Calculated properties

- amorphous InGaZnO4 with a low mass density of 4.75 g cm⁻³, Zn atom (bonded to 4 O at 1.88 to 2.34 Å), sample 8, generated by quenching, no defect introduced: r²SCAN (remark: such values missed their lab check; a learned potential made the glass; the sign means little, as η is near 1) ⁶⁷Zn quadrupolar coupling constant C_Q -36.1 MHz, EFG asymmetry parameter η 0.98